Simulation summary

r2SCAN+rVV10 shifted to the HSE06 gap gives CH3NH3F (space group R3m) a RI at 589 nm (polarization ⊥ c) of 1.43 and a n_c(589 nm) of 1.42.

r2SCAN meta-GGA gives Y3NbFe8 (space group R3m) a magnetisation μ_0M of 0.87 T and a spin polarization at the Fermi level of 7 %.

r2SCAN meta-GGA predicts that Zr2PdCu3Al2 (space group P3m1) has an EFG V_zz (Pd) of -1.72 ×10²¹ V/m², an electric field gradient asymmetry η at the palladium nucleus of 0.00, a Pd quadrupolar coupling magnitude of 27.4 MHz and a maximum palladium nuclear quadrupole resonance (NQR) frequency of 8.23 MHz.

r2SCAN+U predicts that cubic F6 Ga1 Pu1 (space group Fm-3m) has an EFG V_zz (Ga) of -0.99 ×10²¹ V/m², an electric field gradient asymmetry η at the gallium nucleus of 0.00, a Ga quadrupolar coupling magnitude of 4.09 MHz, a maximum gallium nuclear quadrupole resonance (NQR) frequency of 2.04 MHz, an EFG V_zz (F) of 10.6 ×10²¹ V/m² and an electric field gradient asymmetry η at the fluorine nucleus of 0.01.